| Crystal | Symmetry | Functional | Remark | Result |
|---|---|---|---|---|
| Ni2(O3)(SO4) | Pmn21 | r²SCAN+U | - | nearest neighbours (S–O) 1.45 Å; nearest neighbours (O–O) 1.46 Å; nearest neighbours (Ni–O) 1.97 Å |
| tetragonal LaMg$_4$Ag$_2$ | P4$_2$/mnm, No. 136 | r2SCAN | - | mean Bader basin volume (La) 26.7 Å³; mean Bader basin volume (Mg) 10.0 Å³; mean Bader basin volume (Ag) 47.1 Å³ |
| tetragonal V$_2$Os$_2$Al | I4/mmm, No. 139 | r2SCAN | - | mean Bader basin volume (V) 10.1 Å³; mean Bader basin volume (Os) 21.3 Å³; mean Bader basin volume (Al) 4.4 Å³ |
| monoclinic Ba$_3$CeTh$_2$As$_6$ | C2/m, No. 12 | r²SCAN+rVV10 | - | formation energy -1.6 eV/atom |
| tetragonal Y$_4$ScPd$_5$ | P4/mmm, No. 123 | r2SCAN | - | interband ε2 (3 eV) 4.8; interband ε2 (5 eV) 9.7 |
| tetragonal RhCu$_2$Au | P4/mmm, No. 123 | HSE06 | - | computed band gap 0.0 eV |
| MgHf | R-3m | r2SCAN | - | unscreened plasma energy of free electrons 3.90 eV; least unscreened plasma energy over polarisations 2.75 eV; lowest plasmon 14.73 eV; plasmonic quality −ε1/ε2 at 633 nm 0.03; sunlight absorbed by an opaque piece 37 %; daylight through a 10 nm film 16 % |
| orthorhombic CaMgGa$_3$ | Cmcm, No. 63 | r2SCAN | - | nearest neighbours (Ga–Ga) 2.43 Å; nearest neighbours (Mg–Ga) 2.71 Å; nearest neighbours (Ca–Ga) 3.22 Å |
| monoclinic TiAsTe$_4$ | C2/m, No. 12 | r²SCAN+rVV10 | - | permittivity at 633 nm (ε1) 4.3; permittivity at 633 nm (ε2) 14 |
| tetragonal Ba$_2$Ga$_5$Al$_3$ | P-4m2, No. 115 | r2SCAN | - | unscreened plasma energy of free electrons 3.92 eV; least unscreened plasma energy over polarisations 2.19 eV; lowest plasmon 12.02 eV; sunlight absorbed by an opaque piece 39 %; daylight through a 10 nm film 15 %; width of hyperbolic range 0.00 eV |
| LaMgTl | P-62m | r2SCAN | - | mean Bader charge (La) 1.33 e; mean Bader charge (Mg) 1.22 e; mean Bader charge (Tl) -2.55 e |
| monoclinic SrMo$_2$O$_4$(PO$_4$)$_2$ | P2$_1$/c, No. 14 | r²SCAN + SOC | - | valence spin splitting 0.00 meV; valence spin splitting coefficient α 0.00 eV Å; conduction spin splitting 0.00 meV; conduction spin splitting coefficient α 0.00 eV Å |
| rhombohedral Na$_2$CaPbF$_6$ | R3, No. 146 | r2SCAN | - | distance to the next valence band 1.57 eV |
| γ-Si$_3$N$_4$ | - | r2SCAN | - | distance to the next valence band 0.00 eV |
| rhombohedral PuWO$_6$ | R-3, No. 148 | r2SCAN | - | distance to the next valence band of its spin 0.38 eV |
| Co2GaAl | P4/mmm | r2SCAN | metallic, and in good metals electrons carry most of the heat | electronic thermal conductivity by Wiedemann Franz at 300 K 150 W/(m K); bulk over shear modulus 1.70; longitudinal sound speed 6.51 km/s; transverse sound speed 3.73 km/s; mean sound speed 4.15 km/s; Debye temperature 547 K; minimum lattice thermal conductivity 1.5 W/(m K) |
| rhombohedral Ba$_3$Rh$_2$O$_9$ | R-3c, No. 167 | r2SCAN | - | field gradient Vzz (Ba) -2.22 ×10²¹ V/m²; field gradient's asymmetry (Ba) 0.85; quadrupole coupling size (Ba) 12.7 MHz; highest NQR line (Ba) 7.06 MHz; field gradient Vzz (Rh) -1.47 ×10²¹ V/m²; field gradient's asymmetry (Rh) 0.00 |
| Y6AsP5 | C2/m | r2SCAN | - | bulk modulus 88 GPa |
| tetragonal Sr$_4$Mg$_3$Ga | P4/mmm, No. 123 | r2SCAN | - | interband ε2 (0.5 eV) 77; interband ε2 (0.75 eV) 28; interband ε2 (1 eV) 14; interband ε2 (1.25 eV) 13; interband ε2 (1.5 eV) 11; interband ε2 (2 eV) 12 |
| orthorhombic Hf$_2$Zn$_3$Ga$_3$ | Pmmm, No. 47 | r2SCAN | - | formation energy -0.4 eV/atom |
| C14H20N2S2 | P21/c | HSE06 | - | computed band gap 3.3 eV |
| tetragonal RaAtF | P4/nmm, No. 129 | HSE06 | - | computed band gap 4.2 eV |
| rhombohedral Ce$_3$Cm$_5$N$_8$ | R-3m, No. 166 | r2SCAN | - | net moment 0.00 μB per formula unit |
| hexagonal Zr$_3$Ni$_2$AuZn$_3$ | P-62m, No. 189 | r2SCAN | - | unscreened plasma energy of free electrons 3.49 eV; least unscreened plasma energy over polarisations 2.47 eV; lowest plasmon 14.03 eV; sunlight absorbed by an opaque piece 42 %; daylight through a 10 nm film 16 %; width of hyperbolic range 0.00 eV |